Simulation summary

r2SCAN meta-GGA predicts that lithium hexafluoromanganate(IV) (Li2MnF6) in P6_222, no. 180 (remark: the magnetic order is undecided) has a largest atomic moment of 2.42 μB and a magnetisation of 0.16 T.
r2SCAN meta-GGA predicts that RaOs2O6 in R3, no. 146 has a largest atomic moment of 0.58 μB and a magnetisation of 0.00 T.
r2SCAN meta-GGA predicts that FeCoNi2Al4 in P4/mmm has a largest atomic moment of 1.51 μB, a magnetisation of 0.00 T, a size of the spin polarisation at Fermi level of 8 % and a lead of parallel spins over the best other order of -68 meV per magnetic atom.
r2SCAN meta-GGA predicts that CuWO3F2 in P2_1/m, no. 11 has a largest atomic moment of 0.74 μB, a magnetisation of 0.00 T and a lead of parallel spins over the best other order of -2 meV per magnetic atom.
r²SCAN+U gives MnPd2F6 in Cmmm, no. 65 a largest atomic moment of 4.19 μB, a magnetisation of 0.00 T and a lead of parallel spins over the best other order of -72 meV per magnetic atom.
DFT (PBE) gives AgSnF8 in C2/m, no. 12 a largest atomic moment of 0.35 μB, a magnetisation of 0.00 T and a lead of parallel spins over the best other order of -3 meV per magnetic atom.
HSE06 hybrid DFT gives CuMnTeO6 in P4_2nm, no. 102 a largest atomic moment of 2.64 μB and a magnetisation of 0.25 T.
r2SCAN meta-GGA predicts that GdCu4Al in Cmmm, no. 65 has a largest atomic moment of 7.12 μB, a magnetisation of 0.00 T, a size of the spin polarisation at Fermi level of 0.0 % and a lead of parallel spins over the best other order of -28 meV per magnetic atom.